DFT results

We ran r²SCAN on LiAl(CO$_{3}$)$_{2}$ [R$\bar{3}$] and found that its density is 2.95 g/cm³ and its cohesive energy is 5.84 eV/atom.

Experiment gives TiCl3 (hexagonal) a density of 2.64 g/cm³ (298 K). Experiment gives TiCl3 (phase not stated) a cohesive energy of 3.93 eV per atom (heats of formation). When TiCl$_{3}$ [C2/m] is calculated with r²SCAN+rVV10, the density is 2.81 g/cm³, the energy above competing phases is -78 meV/atom and the cohesive energy is 4.19 eV/atom.

When Ba3N2 (phase not stated) is measured, the density is 4.78 g/cm³ (298 K). When Ba$_{3}$N$_{2}$ [R$\bar{3}$c] is calculated with r²SCAN+rVV10, the density is 5.63 g/cm³ and the cohesive energy is 3.82 eV/atom.

When Cs2PbAuF6 [Fm-3m] is calculated with r²SCAN, the density is 6.49 g/cm³, the energy above competing phases is 157 meV/atom, the cohesive energy is 3.52 eV/atom and the states at Fermi level is 0.16 per eV per atom.